Calculated properties

amorphous Hf55Al45 oxynitride with 12% N | r2SCAN meta-GGA (remark: a learned potential made the glass) | zero-frequency dielectric constant 14.5
amorphous As42S58 | r2SCAN meta-GGA (remark: a learned potential made the glass) | zero-frequency dielectric constant 8.69
Ta₀.₇₁Ti₀.₁₇Ge₀.₁₂O₂.₃₅₅ glass | r2SCAN meta-GGA (remark: a learned potential made the glass) | zero-frequency dielectric constant 16.5
Al₀.₄₃Si₀.₃₁La₀.₂₆O₁.₆₅₅ glass | r2SCAN meta-GGA (remark: a learned potential made the glass) | zero-frequency dielectric constant 11.4
Si-H glass (25 at.% H, balance Si, mass density 1.947 g cm⁻³) | r2SCAN meta-GGA (remark: a learned potential made the glass) | zero-frequency dielectric constant 10.8
In₀.₃₇Sn₀.₂₆Zn₀.₁₉Al₀.₁₈O₁.₅₃₅ glass | r2SCAN meta-GGA (remark: a learned potential made the glass) | zero-frequency dielectric constant 15.4
Sn₀.₅₄Ga₀.₂₅In₀.₂₁O₁.₇₇ glass | r2SCAN meta-GGA (remark: a learned potential made the glass) | zero-frequency dielectric constant 14.1
Y₀.₇₆Zr₀.₂₄O₁.₆₂ glass | r2SCAN meta-GGA (remark: a learned potential made the glass) | zero-frequency dielectric constant 20.6
Zn₀.₆₃In₀.₂₂Al₀.₁₅O₁.₁₈₅ glass | r2SCAN meta-GGA (remark: a learned potential made the glass) | zero-frequency dielectric constant 12.2
Si₀.₅₂Al₀.₂₉Zr₀.₁B₀.₀₉OxNy glass (N/(N+O) = 0.16) | r2SCAN meta-GGA (remark: a learned potential made the glass) | zero-frequency dielectric constant 7.31
SiOxNy glass (N/(N+O) = 0.76) | r2SCAN meta-GGA (remark: a learned potential made the glass) | zero-frequency dielectric constant 7.39
Hf₀.₇₇Ti₀.₁₃Si₀.₁O₂ glass | r2SCAN meta-GGA (remark: a learned potential made the glass) | zero-frequency dielectric constant 18.3
amorphous As34Ge27Te39 | r2SCAN meta-GGA (remark: a learned potential made the glass) | zero-frequency dielectric constant 16.3
Zr₀.₄₉Ti₀.₂₆Si₀.₁₈Y₀.₀₇O₁.₉₆₅ glass | r2SCAN meta-GGA (remark: a learned potential made the glass) | zero-frequency dielectric constant 18.3
In₀.₆₂Sn₀.₁₃Zn₀.₁₃Ga₀.₁₂O₁.₅ glass | r2SCAN meta-GGA (remark: a learned potential made the glass) | zero-frequency dielectric constant 15.4
As₁₄Ge₂₅Se₂₈Te₃₃ glass | r2SCAN meta-GGA (remark: a learned potential made the glass) | zero-frequency dielectric constant 15.8